According to r2SCAN+rVV10, the etch step (*O)2SiF2 + HCl(g) → (*O)SiClF2 + *OH (HCl breaking the Si-O back bond; once the site has reacted with 1 HF) on α-quartz SiO₂(10-10) with 7.6 vicinal silanols per nm² (1.31 nm² cell) (remark: this method missed its lab check on barriers) has an activation barrier (from the adsorbed state) of 1.46 eV, a transition-state energy (relative to the separated reactants) of 1.07 eV and a reverse barrier of 0.77 eV.
At the HSE06 on r2SCAN geometries level, an In atom (bonded to 6 O; 2.50 Å from the defect) at interstitial H (charge +1; as a hydroxyl; nearest metals Zn at 2.4 Å, In at 2.5 Å, Zn at 2.5 Å, Ga at 2.6 Å and Zn at 2.7 Å) in amorphous In-Ga-Zn oxide (In:Ga:Zn = 3:2:1) (remark: such values missed their lab check, which had only other elements; a learned potential made the glass) shows a quadrupole coupling C_Q of ¹¹⁵In of -81 MHz.